| compound | symmetry | functional | total magnetic moment per atom [μB/atom] |
|---|---|---|---|
| Sn₆Mn₄La | #121 | r2SCAN | 0.0 |
| PuNi₂Sr₃O₉ | #164 | r²SCAN+U | 0.3 |
| Ti₉Mg₃O₂₀ | #1 | r²SCAN+U | 0.0 |
| MnCs₂S₂ | #72 | r²SCAN+rVV10 | 0.0 |
| Cu₂K₆O₅ | #12 | r²SCAN+U | 0.0 |
| Cd₄MgLi₁₅ | #123 | r2SCAN | 0.1 |
| KSrTiF6 | Imma | r²SCAN+U | 0.1 |
| CoHf₃N | #63 | r2SCAN | 0.1 |
| MoAlCa₂O₆ | #14 | r²SCAN+U | 0.1 |
| SrCo3P2 | C2/m | r2SCAN | 0.0 |
| Au₂Ti₃Zr₃ | #25 | r2SCAN | 0.0 |
| VMgBaF₆ | #163 | r²SCAN+U | 0.3 |
| Sc6CoZn3 | P21/m | r2SCAN | 0.1 |
| Fe₄Hf₃As₄ | #6 | r2SCAN | 0.0 |
| NpBaK₂O₅ | #71 | r2SCAN | 0.0 |
| AlMnGeO₅ | #58 | r²SCAN+U | 0.0 |
| In₃WTi₄ | #123 | r2SCAN | 0.0 |
| MnN₂Se₂ | #12 | r²SCAN+rVV10 | 0.6 |
| Cs2BaU2O7 | I4/mmm | r²SCAN+U | 0.0 |
| CrBiF₆ | #148 | r²SCAN+U | 0.4 |
| Ag6Cu3F14 | P3 | r2SCAN | 0.2 |
| SnZrCrO₆ | #102 | r²SCAN+U | 0.0 |
| NiCrV₄ | #123 | r2SCAN | 0.0 |
| Cu₂Pt₃Rh | #123 | r2SCAN | 0.3 |